First-principles data

formula; case; method; remark; result
the aqueous cleavage of the Al-O bond of Al(OH)2(H2O)-OAl(OH)2(H2O) (a cluster model of Al2O3) by H3PO4; 3 further explicit waters, etchant at 1 mol/L, a path on which the metal first binds the new group; ωB97M-V/SMD//B3LYP-D4; "this method missed its lab check; the metal has fewer neighbors than in many solids, so may react far more easily than its film; the metal may hold too few waters; ωB97M-V's barriers on metals are below measured ones; forms with a further bridge, which can be much lower, were left out"; "Gibbs free energy barrier at 25 °C (largest rise from the reactants or any preceding minimum) 51.7 kJ/mol; log₁₀(k_TST/s⁻¹) per bond (25 °C, [etchant] = 1 M) 3.7"
hexagonal La₂O₃; H interstitial defect complexed with the O self-interstitial, charge 0, spin 1/2, about Cs symmetry, nucleus: La with 7 O at 2.32 to 2.68 Å, 2.32 Å from the atom with the most spin; HSE06; "this charge is never the stable one; the isotropic part lacks core polarization"; "principal ¹³⁹La hyperfine coupling of smallest magnitude 147 MHz; lanthanum-139 principal hyperfine constant A_2 (second largest in magnitude) 147 MHz; largest-magnitude principal value of the ¹³⁹La hyperfine tensor 209 MHz"
amorphous phase of In-Ga-Zn-O with 1:1:2 cation stoichiometry; "Zn atom (neighbours O at 1.90, 1.93 and 1.98 Å; nearest metal Ga at 3.08 Å; 2.06 Å from the defect) at an O vacancy (charge +1; the missing O was bonded to 1 Ga and 3 Zn; nearest metals Ga at 1.6 Å, Zn at 2.0 Å, Zn at 2.1 Å, Zn at 2.3 Å and Zn at 3.3 Å)"; r2SCAN; "not checked against measurements; a learned potential made the glass; the isotropic part lacks core polarization; this form is never the stable one in HSE06"; "Fermi contact term a_iso for ⁶⁷Zn 28.7 MHz; smallest-magnitude principal value of the ⁶⁷Zn hyperfine tensor 24.0 MHz; ⁶⁷Zn hyperfine coupling A_yy (intermediate-magnitude principal value) 25.0 MHz; ⁶⁷Zn hyperfine principal value (largest in magnitude) 37.2 MHz"
gas-phase dissociative electron attachment e⁻ + SiBr(OMe)2 → SiBr(OMe) + OCH3⁻; -; PBE0-D3(BJ)//ωB97X-D3(BJ); not checked against measurements; thermochemical threshold at 0 K 1.45 eV
N_O defect in a-In-Ga-Zn-O with a cation ratio of In:Ga:Zn = 1:3:2; O site with Ga–O = 1.82 Å and Zn–O = 1.99, 2.00, 2.02 Å before defect formation; r2SCAN; "a learned potential made the glass; not checked against measurements, and a related check on crystals missed; a single hole may be bound too weakly; one site in one model"; "donor level (+/0) below E_c 1.13 eV; acceptor level (0/-) below E_c 0.88 eV; donor level (+/0) above E_v 0.50 eV; acceptor level (0/-) above E_v 0.74 eV"
an isolated pair of neutral Ge and Ir atoms; lowest electronic state found, relative to the separate atoms; scalar-relativistic PBE0; not checked against measurements; "interaction energy at a separation of 0.8 Å 494.0 eV; interaction energy at a separation of 0.9 Å 301.0 eV"
a-HfO₂ (6.7 OH/nm²); reaction O-H* + Hf(MeCp)2Me2 → O-Hf(MeCp)Me2* + MeCpH (Hf(MeCp)2Me2 = dimethylbis(methylcyclopentadienyl)hafnium), surface cell area 1.19 nm², p = 10 Pa; transition-state theory on rev-vdW-DF2//r²SCAN+rVV10; "this method missed its lab check on sticking probabilities; a lower path may exist; crowded by its periodic images; one patch of a glass that a learned potential made; with estimated vibrations"; "log10(r_net / s⁻¹) per site at 150 °C, competing reactions neglected -4.4; log10(r_net / s⁻¹) per site at 250 °C, competing reactions neglected -4.1; log10(r_net / s⁻¹) per site at 350 °C, competing reactions neglected -3.8; log10(r_net / s⁻¹) per site at 450 °C, competing reactions neglected -3.6"
gas-phase reaction AsH₂Br⁻ → AsHBr⁻ + H; -; ωB97M-V//ωB97X-D3(BJ); not checked against measurements; dissociation energy at 0 K 2.40 eV
gaseous nBuOH; name: 1-butanol; CCSD(T)//ωB97X-D3(BJ); not checked against measurements; adiabatic IE with rearrangement upon ionization 9.51 eV
Al(N(CH₃)₂)3Cl on Al/Co-terminated CoAl(110); -; optB88-vdW//rev-vdW-DF2; the same calculation in rev-vdW-DF2 missed its lab check; E_f [Al(s)/CH₄(g)/NH₃(g)/HCl(g)/H₂(g) references] 0.97 eV
hydroxylated α-cristobalite SiO₂(101) with 4.9 single silanols per nm²; reaction O-H* + HfCp2Me2 → O-Hf(C5H5)2Me* + CH4 (first ligand exchange), surface cell area 1.63 nm²; transition-state theory on rev-vdW-DF2//r²SCAN+rVV10; r2SCAN+rVV10 missed its lab check on barriers; "log10 of the rate constant in s⁻¹ from the adsorbed state at 100 °C 7.7; log10 of the rate constant in s⁻¹ from the adsorbed state at 200 °C 8.6; log10 of the rate constant in s⁻¹ from the adsorbed state at 300 °C 9.1; log10 of the rate constant in s⁻¹ from the adsorbed state at 400 °C 9.5"
HI on Mo(321); -; detailed balance with unit sticking on rev-vdW-DF2; this method missed its lab check on binding energies; "log10(k_d/s⁻¹) for desorption at 200 °C 5.2; log10(k_d/s⁻¹) for desorption at 300 °C 6.8; log10(k_d/s⁻¹) for desorption at 400 °C 8.0"